Computed values

r2SCAN+rVV10 predicts that triclinic C18H14BrN3O2 in #2 has a me* at 12° from [1−10] of 3.5 m_e, an electron effective mass at 18° from the normal to the ab plane of 17 m_e and a me* at 24° from [110] of 42 m_e. r2SCAN meta-GGA predicts that tetragonal CaY2MgO in #123 has a first-neighbor distance r(Y–O) of 2.42 angstrom, a first-neighbor distance r(Ca–O) of 2.47 angstrom and a first-neighbor distance r(Ca–Mg) of 3.42 angstrom.